Computed values

r²SCAN on r²SCAN+rVV10 geometries predicts that the reaction Ga-O + NH3 → Ga-NH2 + H-O of one molecule with one Ga-O bond in amorphous Ga2O3 (at one 1.84 Å bond picked as typical, with the attacked Ga bonded to 4 O, and the leaving O to 3 Ga at angles of 114° and 114° to the bond) (remark: barely checked against measurements; a learned potential made the glass; other bonds change too; probably about 0.2 eV too low, to judge by coupled cluster on molecules; the search is unsure in glasses with a metal; the attacked bond doesn't fully break; includes a lasting rearrangement of the glass) has a transition-state energy relative to the gas-phase molecule and pristine glass of 2.83 eV.
CCSD(T)//ωB97X-D3(BJ) gives gas-phase silyl group transfer between BBr3 and SiHCl3 producing BBr2SiCl3 and HBr (remark: not checked against measurements; its basis overbinds saddles with such heavy atoms, so the barrier is probably too low) an activation enthalpy ΔH‡ at 298 K for the singlet pathway from isolated reactants of 159.6 kJ mol⁻¹.